DFT results

1. corundum (alumina), substitutional Cr on the Al site (Cr(Al)), charge -2, spin 5/2, about C3 symmetry, nucleus: Al with 6 O at 1.80 to 2.10 Å, 2.87 Å from the atom with the most spin, mean of 3 alike: PBEsol on HSE06 geometries (remark: the sign means little, as η is near 1) quadrupole coupling constant CQ(²⁷Al) -3.23 MHz